Calculated properties

Within HSE, an O atom (bonded to 2 Si at 1.56 to 1.68 Å with an angle of 121°; 1.6 Å from the defect's centre; 4.3 Å into the amorphous SiO2 from the interface) at a Si dangling bond (backed by three O) (charge +1; 4.5 Å into the amorphous SiO2 from the interface) in a stack of SiO2 on Si(111) (remark: one small model of the interface) is found to have an intrinsic-atomic-orbital (IAO) charge of O (ground state) of -0.86 e.

The reaction Si-C + HF → Si-F + H-C of one molecule with one Si-C bond in a-SiCN:H (39 at.% H, Si36N22C28H54) (at a representative 1.91 Å Si–C bond, with the attacked Si coordinated by 1 N and 3 C, and the leaving C by 4 Si at 99°, 102° and 108° to that bond) was studied in PBE0-D3(BJ) on r²SCAN+rVV10 geometries (remark: barely checked against measurements; the glass is a bond-switching model; probably about 0.2 eV too low, to judge by coupled cluster on molecules), where its transition-state energy (relative to the free gas and the empty glass) equals 1.80 eV and its activation barrier (from the molecule's lowest state beside the bond) equals 2.10 eV.

The band of the rock of NH2 bonded to Si (3 modes per cell) at the reacting site before the step N-H* + Hf(OMe)4 → N-Hf(OMe)3* + MeOH on NH2/NH-terminated β-Si3N4(0001) (6.0 NH2 nm⁻², 6.0 NH nm⁻²) (1.5 nm² supercell) was studied in rev-vdW-DF2 (remark: such values missed their lab check in r2SCAN+rVV10; less sure, as it couples to atoms that were held), where its harmonic wavenumber (intensity-weighted mean) equals 876 cm-1.

Within HISS, a near-interface O vacancy with 2 N substituted for 2 O beside it, for amorphous Al2O3 on amorphous InGaZnO4 (within non-crystalline InGaZnO4, 1.5 Å from interface no. 1) (remark: one site in one model; a metastable level in HSE06; the same calculation in HSE06 missed its lab check) is found to have a transition level above valence band of amorphous InGaZnO4 (+1/0) of 2.06 eV.

one nickel atom on an unsupported hexagonal BN monolayer with a 21.8° tilt boundary of five- and seven-membered rings, with N-N bonds was studied in r²SCAN+rVV10 (remark: not checked against measurements), where its barrier to pass through the sheet from where it lands (from above) equals 1.91 eV and its barrier to pass through the sheet from where it lands (from below) equals 1.91 eV.

Within transition-state theory on optB88-vdW//r²SCAN+rVV10, the reaction SiMe3(NMe2) → C5H14NSi* + H* (by C-H scission; SiMe3(NMe2) = (dimethylamino)trimethylsilane) on clean iridium (111) surface (at a gas pressure of 10 Pa, in a 1.02 nm² simulation cell) (remark: r2SCAN+rVV10 missed its lab check on sticking probabilities; assumes that the H is carried off) is found to have a log10 of the net rate per site in s⁻¹, ignoring competing reactions (150 °C) of 4.1, a log10 of the net rate per site in s⁻¹, ignoring competing reactions (250 °C) of 2.9, a log10 of the net rate per site in s⁻¹, ignoring competing reactions (350 °C) of 2.0 and a log10 of the net rate per site in s⁻¹, ignoring competing reactions (450 °C) of 1.4.

polar orthorhombic (Pca21) HfO2 with Si on 3.12% of the cation sites (stress-free, one Hf31SiO64 SQS, monodomain, 1 = long axis, 3 = polarization direction with fluorite as the nonpolar reference) was studied in r²SCAN+rVV10 (remark: not checked against measurements), where its elastic constant C44 equals 87 GPa, its elastic constant C55 equals 83 GPa and its elastic constant C66 equals 120 GPa.

a Si dangling bond (backed by two Si and one O) with P in place of the Si near the interface of HfO2/SiO2 on Si(001) (0.6 Å inside the Si from interface 1, where its top (001) surface meets SiO2) was studied in HSE (remark: one site in one model; shallow levels aren't counted), where its stable charge across the gap of Si equals 0.00 e.

Within r²SCAN+rVV10, tricarbonyl(trimethylenemethane)ruthenium adsorbed on a full inhibitor layer of acetylacetone (enol) (bound by Hacac → C5H7O2* + ½ H2; 2.7 per nm²) on clean copper (111) surface (1.48 nm² surface unit cell) (remark: not checked against measurements; it binds more strongly between the inhibitors) is found to have a molecular adsorption energy (negative if bound) of -0.40 eV.

the reaction Hf(N(CH3)2)(NH3)* → Hf(N(CH3)2)(NH2)* + H* on Hf/N-terminated HfN(100) was studied in RPBE//rev-vdW-DF2 (remark: this method puts whole depositions too far uphill; the program warned about an electronic state), where its reaction energy (each species adsorbed separately) equals -1.62 eV.

An O atom (of a hydroxyl; neighbours In at 2.18 Å (which has 6 O), In at 2.23 Å (6 O), In at 2.30 Å (5 O); H at 0.994 Å; 0.99 Å from the defect) at interstitial H (charge -1; as a hydroxyl; nearest metals In at 2.7 Å, In at 2.7 Å, In at 2.7 Å, In at 2.8 Å and In at 2.9 Å) in amorphous ternary oxide containing indium and gallium in a mole ratio of 3 to 1 was studied in r²SCAN (remark: such values missed their lab check; a learned potential made the glass; it may ionize in a larger cell; metals trap two of the electrons, and in HSE06 such forms are almost never as stable as charge +1), where its quadrupole coupling C_Q of ¹⁷O equals -4.13 MHz and its field-gradient asymmetry η equals 0.36.

Within PBEsol on HSE06 geometries, H at an interstitial site neighboring a Si-site vacancy (H_i–V_Si) in 3C-SiC (3C polytype, charge 0, spin 3/2, about C3v symmetry, nucleus: Si with 4 C at 1.85 to 1.89 Å, 1.85 Å from the atom with the most spin, mean of 6 alike) (remark: a state with opposed spins is lower; not HSE06's ground state) is found to have a net spin on the atom (in its Voronoi cell) of 0.014 electrons.